Calculated properties

formula & symmetry & system & method & tensile surface stress averaged over directions [N/m] \\
\hline
Ti2NbSi6(010) surface & C222, #21 & top layer half a layer of Nb, then 2 Si & r2SCAN meta-GGA & 0.9 \\
CsCl-type VRu(110) surface & - & top layer VRu, then VRu & r2SCAN meta-GGA & 3.1 \\
Sc9Ga3O2(10-10) surface & P-3m1, #164 & top layer half a layer of Sc, then ScGaO, 2 Sc and ScGa & r2SCAN meta-GGA & 0.5 \\
Rb5InPb8(0001) surface & R-3m, #166 & top layer half a layer of Rb, then Pb & r2SCAN meta-GGA & -0.2 \\
Mg5In3(001) surface & Fmmm, #69 & top layer half a layer of MgIn, then 2 Mg & r2SCAN meta-GGA & 0.8 \\
La2ZnAl(001) surface & P4/mmm, #123 & top layer half a layer of Zn, then La & r2SCAN meta-GGA & 0.5 \\
HoPdGa & Pnma & (101) surface, ending in HoPd over Ho & r2SCAN meta-GGA & 1.2 \\
YAl3C3(0001) surface & P63/mmc, #194 & top layer half a layer of Y, then C & r2SCAN meta-GGA & 0.5 \\